1. Al (space group Fm-3m), randomly placed Mg atoms on Al sites, 12.0 per 100 lattice sites: PBEsol shortest distance from Mg to the nearest Mg 2.88 Å, shortest distance from Mg to the nearest Al 2.84 Å, shortest distance from Al to the nearest Al 2.78 Å
2. otherwise chlorine-terminated Si(001)-2×1 surface, reaction GeH3SiH3(g) → GeH3* + SiH3* (dissociative adsorption) at the two atoms of one dimer (bare Si and bare Si), simulation cell of area 2.36 nm²: r²SCAN+rVV10 (remark: its k-points omit Γ, so the gap may be too wide) highest occupied level of the slab (before the step, relative to vacuum) -6.07 eV, lowest unoccupied level of the slab (before the step, relative to vacuum) -4.90 eV